When MnCr2O8 (P-3) is calculated with r²SCAN+U+rVV10, the heat of formation is -1.54 eV/atom. We ran DFT-r2SCAN on half-Heusler YAuPb and found that its ρ_calc is 10.43 g/cm³, its energy relative to the most stable decomposition products is -96 meV per atom, its atomization energy per atom is 4.27 eV/atom and its N(EF) is 0.04 per eV per atom.